Simulation summary

Compound	System	Theory	Remark	Co–O separation at the saddle point for the bond that forms [angstrom]	d_TS(Co–C) of the bond cleaved in the reaction [angstrom]	Lower bound on the imaginary frequency along the reaction coordinate at the transition state [1/cm]	ZPE contribution to the energy of the transition state measured from the separated reactants [eV]
methylated a-SiO2 slab modeling SiOCH, bearing 2.8 Si-CH3 groups and 1.4 OH groups per nm²	reaction Co(CO)3(NO) → Co(CO)2(NO)* + CO, supercell area of 1.45 nm²	r2SCAN+rVV10	one patch of a glass that a learned potential made; the slab may have a lower form	2.32	2.60	133	-0.05